Computed values

Calculations on ZnMo₂O₄ in No. 227 with GW (G0W0 from r2SCAN) yield a calculated minimum direct energy gap of 1.99 eV, a calculated band gap including spin-orbit coupling of 1.99 eV, a Z(VBM) of 0.72 and a renormalisation factor Z at the conduction-band minimum of 0.73.